Calculated properties

At the DD-PBE0 on HSE06 geometries level, Ge on C's site next to a vacancy of C in C (Fd-3m) (charge +1, spin 1/2, about C2h symmetry, nucleus: Ge with 6 C at 2.02 to 2.04 Å, part of the defect, 2.02 Å from the atom with the most spin) (remark: the isotropic part lacks core polarization) shows an isotropic hyperfine coupling A_iso of the ⁷³Ge nucleus of 52.2 MHz and an anisotropic ⁷³Ge hyperfine coupling constant b (A∥ = a + 2b) of -0.91 MHz.

According to r2SCAN ΔSCF on r2SCAN+rVV10 geometries, an N atom (bonded to 2 C and Si, and to Si of the surface; one of 2 alike) of intact adsorbed SiH2(NEt2)2 on bare Si(100) slab with p(2×2) dimer buckling (surface concentration Γ = 0.42 nm⁻²) (remark: not checked against measurements; partly dissociated, with a bond stretched by over 18%; at best metastable, as a reacted form is lower) has a N 1s core-level BE shift referenced to N bonded to 2 C and Si in the isolated BDEAS precursor of 0.44 eV, an initial-state part of the N 1s shift (relative to N bonded to 2 C and Si in gaseous SiH2(NEt2)2) of 2.66 eV and a final-state (screening) part of the N 1s shift (relative to N bonded to 2 C and Si in gaseous SiH2(NEt2)2) of -2.22 eV.

At the r2SCAN on HSE06 geometries level, Pd on Si's site in 4H-SiC (P63mc) (4H polytype, charge -1, spin 3/2, on the hexagonal site of Si, about C3v symmetry, nucleus: Si with 4 C at 1.87 to 1.89 Å, 6.18 Å from the atom with the most spin, mean of 3 alike) shows a Voronoi spin population of the atom of 0.004 electrons.

According to r2SCAN, chlorine on the sulfur site in 2H-tungsten disulphide (spin magnetic moments of 0 and 1 μB in charge states +1 and 0, respectively) (remark: such barriers missed their lab check, and real ones can be far lower) has a classical h⁺ capture barrier (CCD curve crossing, q_initial = 0) of 0.29 eV.

At the HSE06 on r2SCAN geometries level, a Zn atom (bonded to 4 O; 3.91 Å from the defect) at an O vacancy with one H 3.5 Å away (charge -1; as H on metal; the missing O was bonded to 3 In and 1 Ga; the metals nearest to the vacant site are In at 1.6 Å, In at 1.8 Å, In at 2.2 Å, Zn at 3.5 Å and Ga at 3.6 Å) in amorphous InGaZnO4 (remark: such values missed their lab check; a learned potential made the glass; metals trap two of the electrons, and in HSE06 such forms are almost never as stable as charge +1) shows a nuclear quadrupole coupling constant C_Q of ⁶⁷Zn of 35.2 MHz.

At the TASK level, a (V_O + 2H) defect near the interface of orthorhombic HfO₂(100) on an amorphous SiO₂ layer (offset 0.3 Å from interface no. 1 toward the interior of the orthorhombic HfO₂) (remark: one site in one model; a metastable level in HSE06; the same calculation in HSE06 missed its lab check) shows an ε(+2/+1) above the valence band of orthorhombic-phase HfO₂ of 4.98 eV and an ε(+1/0) above the valence band of orthorhombic-phase HfO₂ of 2.16 eV.

At the r2SCAN level, the bound Cl–vacancy pair, with the vacancy on the Ti site, in orthorhombic TiSi₂ (titanium disilicide) (Cmcm) (Cl coordinated by 8 Si) shows a minimum Cl-Si distance of 2.38 Å and an off-center displacement of Cl from the vacancy at the nearest ideal Ti site of 0.82 Å.

At the DD-RSH-CAM level, manganese on the lithium site in trigonal LN shows a dNN(Mn–O) at q = +6 of 1.83 Å, a displacement of Mn from the lattice site in charge state +6 of 0.41 Å, a dNN(Mn–O) at q = +5 of 1.83 Å, a displacement of Mn from the lattice site in charge state +5 of 0.37 Å, a dNN(Mn–O) at q = +4 of 1.83 Å and a displacement of Mn from the lattice site in charge state +4 of 0.33 Å.

According to PBEsol, a 6-atom Zn cluster on bare RuO2(110) (lowest form found, unreacted with the surface) (remark: the same calculation in r2SCAN+rVV10 missed its lab check; the slab's magnetism may be an artefact) has an energy per atom to break the cluster up completely into isolated adatoms on the surface of 0.43 eV, an energy to remove one atom from the cluster as an isolated adatom of 0.33 eV, a formation energy per atom relative to the bulk metal of -0.05 eV, a cohesive energy per atom of the adsorbed cluster, including its bonding to the surface, vs. free atoms (positive = bound) of 1.63 eV, a ΔE of fission into supported clusters of size 4 and 2 of -0.48 eV and a ΔE of fission into supported clusters of size 3 and 3 of -0.15 eV.

According to r2SCAN with half a core hole, an O atom (neighbours Zn at 2.00 Å (which has 4 O), In at 2.14 Å (6 O), In at 2.18 Å (6 O), In at 2.18 Å (5 O)) in amorphous multicomponent oxide with In, Ga and Zn cations in a mole ratio of 4:1:1 (quenched sample no. 5, free of defects, convolved with a 1 eV broadening function, energies calibrated on the observed peak of ZnO) (remark: not checked against measurements; a learned potential made the glass) has a cross section at the 1st of 3 maxima in the O K-edge NEXAFS spectrum of 0.87 Mb, an O K-edge absorption cross section at the 2nd of 3 peaks of 0.81 Mb and an oxygen K-edge X-ray absorption cross section at peak 3 of 3 of 0.94 Mb.

According to RPBE, Ga diffusion along the coincidence interface between Cu (111) and the N-terminated (0001) face of WC-type TaN (periodic interface cell with 4:3 surface cells, 30° between the lattices, TaN strain -0.6% × -0.6%) (remark: the same calculation in r2SCAN missed its lab check; an idealized interface) has a segregation energy, E_seg, with respect to the most stable bulk site in Cu (negative for attraction) of -0.06 eV.

At the r2SCAN level, an O atom (bonded to 4 In; 3.32 Å from the defect) at two interstitial H from a split H2 (charge 0; as one H on metal and a hydroxyl; the metals nearest to either H are In at 1.7 Å, Zn at 2.5 Å, Ga at 2.6 Å, In at 2.6 Å and Ga at 3.0 Å) in amorphous multicomponent oxide with In, Ga and Zn cations in a mole ratio of 2:1:1 (remark: not checked against measurements; a learned potential made the glass; the structure isn't a minimum in HSE06; with the core hole its sign may differ) shows an initial-state ΔBE(O 1s) vs. the O mean in the defect-free film of -0.01 eV and an initial-state O 1s core-level binding energy shift relative to the same atom in the defect-free structure of -0.16 eV.

According to ωB97X-D3(BJ), the gas-phase oxidative addition Rh(MeCp) + HBr → RhH(MeCp)Br has a Hirshfeld partial charge on the Rh atom of the first reactant of 0.23 e, a length of the bromine–hydrogen bond that reacts in the second reactant of 1.42 Å, a Mayer bond order in reactant 2 of the Br–H bond involved in the reaction of 0.99 and a Hirshfeld atomic charge q(Br) in the second reactant of -0.10 e.

At the DD-PBE0 on HSE06 geometries level, carbon on the silicon site neighboring hafnium on the silicon site in α-quartz silicon dioxide (P3₂21) (charge +1, spin 1/2, about C1 symmetry, nucleus: Si with 4 O at 1.60 to 1.62 Å, 3.38 Å from the atom with the most spin) (remark: the isotropic part lacks core polarization) shows a ²⁹Si isotropic hf coupling (Axx + Ayy + Azz)/3 of 1.33 MHz and a b(²⁹Si) (A∥ = a + 2b) of -0.49 MHz.

According to rev-vdW-DF2, the reaction Al(CH3)3* → Al(CH3)2* + CH3* on Al/Ni-terminated NiAl(110) precovered with 1.2 dmap per nm² (1.64 nm² cell, dmap: 1-dimethylamino-2-propoxide) (remark: this method missed its lab check on clean surfaces' barriers; the layer rearranges into a lower form than its reference; counts from the reactant's rearranged layer; the top may be too high, as its layer is in a higher form than the reactant's; the search may have missed a lower arrangement of the layer) has an ETS − EIS, with the adsorbed reactant as initial state of 0.45 eV.

According to optB88-vdW//rev-vdW-DF2, the reaction Co(EtCp)2* → Co(cyclo[C(CHCH3)CHCHCHCH])(EtCp)* + H* on Si-terminated CoSi2(111) precovered with 4.7 I per nm² (1.49 nm² cell) (remark: the same calculation in rev-vdW-DF2 missed its lab check on clean surfaces' barriers; includes a transfer of charge that depends on the cell, and is probably overstated) has an ETS − EIS, with the adsorbed reactant as initial state of 1.20 eV.

According to HSE06 ΔSCF on r2SCAN+rVV10 geometries, an F atom (bonded to B) of intact adsorbed BF3 on HfO₂(001) (monoclinic, clean surface) (surface concentration Γ = 0.95 nm⁻²) (remark: its lab check passed, but had no case like this; the surface is metastable, as it has a lower form; partly dissociated, with a bond stretched by over 18%; at best metastable, as a reacted form is lower; a bond of the surface opens) has a F 1s BE (vs. E_vac of the adsorbate-free surface, one-point calibration to experiment) of 692.02 eV.

At the DD-PBE0 on HSE06 geometries level, gallium on the zirconium site neighboring a fluorine interstitial in monoclinic zirconium dioxide (charge -1, spin 1/2, about C1 symmetry, nucleus: Zr with 7 O at 2.09 to 2.29 Å and 1 F at 2.15 Å, 2.22 Å from the atom with the most spin) (remark: this charge is never the stable one; the isotropic part lacks core polarization) shows an anisotropic component (A∥ − A_iso)/2 of the ⁹¹Zr hyperfine tensor of 0.71 MHz.

At the r2SCAN+rVV10 level, GaN(101̄0) whose top Ga and N atoms each bear one F and one H respectively, after adsorbing 8.1 HF per nm² (in-plane supercell area: 0.99 nm2) (remark: a rebuilt layer, which a real surface needn't reach; from a provisional projection) shows a ⟨ICOHP⟩ of intact N–Ga back bonds, before modification, surface N sites taking up 1 added H of -5.73 eV and an average N-Ga back-bond ICOHP after surface modification (unbroken bonds, surface N with 1 added H) of -5.55 eV.

At the r2SCAN level, cubic CdS (cadmium sulphide) (F4̄3m) (tensile axis ∥ [111], all other σij = 0) shows a minimum acoustic wave modulus ρv_min² (15% strain in tension) of 5.8 GPa.

According to HSE06 on r2SCAN+rVV10 geometries, a bilayer of GaSe-type Ga2SSe (S-Ga-Ga-Se from the bottom) in AbbA BaaB stacking (stacking order: bottom → top, anions: uppercase) (remark: not checked against measurements) has a calculated energy band gap of 2.60 eV.

According to ωB97M-V/SMD//B3LYP-D4, the splitting in aqueous solution, by the F⁻ anion with the NH₄⁺ cation, of the Si–N bond in the Si(NH₂)(OH)₂-NHSiH₃ cluster used to model silicon nitride (with 3 extra water molecules treated explicitly, 1 mol L⁻¹ preassembled etchant, via an associative pathway) (remark: this method missed its lab check) has a Gibbs free energy of the reactant complex relative to the separated reactants at 25 °C of 22.9 kJ/mol, a first transition-state free energy referenced to the reactants at infinite separation (silicon–fluorine bond formation, 25 °C) of 38.1 kJ/mol, a relative free energy ΔG of the adduct IM1 at 25 °C (separated reactants taken as zero) of 26.7 kJ/mol, a TS2 free energy referenced to the free reactants (H-transfer step, T = 25 °C) of 42.8 kJ/mol, a relative Gibbs energy of the adduct INT2 (25 °C, separated reactants as zero) of 16.9 kJ/mol and a TS3 free energy vs. free reactants (H transfer with Si-N bond rupture, 25 °C) of 24.0 kJ/mol.

At the harmonic transition-state theory on r2SCAN+rVV10//rev-vdW-DF2 level, the reaction Ru(C6H6)(tmm)* → Ru(CH2C(CH)CH2)(C6H6)* + H* on Ru(0001) precovered with 10.1 O per nm² (1.59 nm² cell, tmm: trimethylenemethane) (remark: the same calculation in rev-vdW-DF2 missed its lab check on clean surfaces' barriers; may be too fast, as any rise to the separated fragments isn't counted) shows a 200 °C forward rate constant, log10(k/s⁻¹) of 2.6, a 300 °C forward rate constant, log10(k/s⁻¹) of 4.5 and a 400 °C forward rate constant, log10(k/s⁻¹) of 5.8.

At the r2SCAN level, a substitutional carbon dopant neighboring a substitutional gallium dopant in diamond-cubic germanium (at the experimental lattice parameters, charge state -1) (remark: such values missed their lab check; one k-point can split like atoms by about 0.3 eV) shows an initial-state Ge 2p BE shift vs. the perfect crystal (avg. of 3 atoms, 2.6 Å from defect center) of 0.18 eV, an initial-state Ge 2p BE shift vs. the perfect crystal (avg. of 3 atoms, 3.1 Å from defect center) of -0.52 eV, an initial-state Ge 2p BE shift vs. the perfect crystal (avg. of 5 atoms, 4.0 Å from defect center) of -0.14 eV, an initial-state Ge 2p BE shift vs. the perfect crystal (avg. of 2 atoms, 4.2 Å from defect center) of -0.31 eV, an initial-state Ge 2p BE shift vs. the perfect crystal (avg. of 3 atoms, 4.3 Å from defect center) of -0.31 eV and an initial-state Ge 2p BE shift vs. the perfect crystal (avg. of 3 atoms, 4.7 Å from defect center) of -0.14 eV.

At the TASK on r2SCAN geometries level, CdTe (F-43m) with Al on 1.56% of the Cd sites (2.3×10²⁰ cm⁻³) (periodic array of neutral dopants, at the undoped r2SCAN+rVV10 lattice, no spin-orbit coupling) (remark: not checked against measurements) shows a Fermi velocity relative to that of the undoped band, corrected for supercell zone folding of 0.99, a spectral weight retained by the unfolded band at EF of 96 %, an Al-projected weight of the band at EF of 1.5 % and a replaced-atom character of the undoped band at the Fermi surface of 0.8 %.

At the HSE06 on r2SCAN geometries level, an O atom (bonded to 1 In, 1 Ga and 1 Zn; 3.21 Å from the defect) at an O vacancy holding two H (charge +2; as one H on metal and a hydroxyl; the missing O was bonded to 2 In and 2 Ga; nearest metals Ga at 1.7 Å, In at 2.3 Å, In at 2.4 Å, Ga at 2.6 Å and In at 3.5 Å) in amorphous multicomponent oxide with In, Ga and Zn cations in a mole ratio of 3:2:1 (remark: such values missed their lab check; a learned potential made the glass) shows a ¹⁷O QCC (C_Q) of 4.52 MHz.

According to PBEsol, the band of the bend of OH bonded to three Y (the lower in wavenumber of 2 such; one mode per cell) at the reacting site after the step O-H* + MoO2Cl2 → O-MoO2Cl* + HCl on hydroxylated bixbyite-phase Y₂O₃(111) with 3.1 × 10¹⁴ bridging OH per cm² (slab model with a cell area of 1.9 nm²) (remark: not checked against measurements; the product may have lower forms; rough, from few k-points) has an integrated IR absorption intensity per cell, summed over both in-plane polarisations of 400 km/mol.

According to rev-vdW-DF2, H2O adsorbed on Ir(111) precovered with 1.9 hfac per nm² (1.61 nm² cell, hfac: hexafluoroacetylacetonate) (remark: this method missed its lab check on clean surfaces; the layer rearranges into a higher form than its reference, and a lower one may exist; the clean surface's cell may differ in width) has a shift in adsorption energy vs. the clean surface (positive if weaker) of -0.33 eV.

According to r2SCAN ΔSCF on r2SCAN+rVV10 geometries, a surface Zn atom (bonded to 3 O, and to N of the adsorbate; 0.1 Å above the adsorbate-free surface's top heavy atom; one of 2 alike) beside the adsorbed product of the step N2H4 → NHNH2* + H* (N2H4 dissociates at a bond to H) on bare wurtzite ZnO(10-10) (coverage 0.75 per nm²) (remark: its calibration, in a metal, may not carry over; the product may have lower forms) has a Zn 2p3/2 BE (vs. E_vac of the adsorbate-free surface, one-point calibration to experiment) of 1026.13 eV.

According to PBEsol, interstitial hafnium in tetragonal Al₃Hf (I4/mmm) (D0_22 structure) (remark: not checked against measurements; its lowest form is Hf on Al's site plus Al interstitial) has a defect formation energy (effective), E_f^eff, for the on-stoichiometry crystal at 300 °C of 2.05 eV and a binding energy of the complex (energy cost of separating the pair) for Hf on Al's site and Al interstitial of 0.08 eV.

According to RPBE//rev-vdW-DF2, the reaction Ni(tmeda)Cl2* → NiCl2* + tmeda* on Ni/Si-terminated NiSi(111) precovered with 5.2 CH3 per nm² (1.54 nm² cell, tmeda: tetramethylethylenediamine) (remark: DFT didn't follow the whole path; may be bound too weakly, as this method favours another spin; the reactant is unbound in this method, so this means little) has an ETS − EIS, with the adsorbed reactant as initial state of 1.50 eV.

According to HISS, potassium on the gallium site in monoclinic gallium(III) oxide (6-coordinate Ga site, mean Ga–O bond length 2.00 Å, spin-only moments 1 μB (charge -1) and 0 μB (charge -2)) (remark: one charge is never the lowest (negative U); such barriers missed their lab check, and real ones can be far lower) has an electron capture barrier Eb (classical, CCD, initial charge state q = -1) of 0.53 eV and a Marcus-theory energy barrier to electron capture, initial charge -1 of 0.61 eV.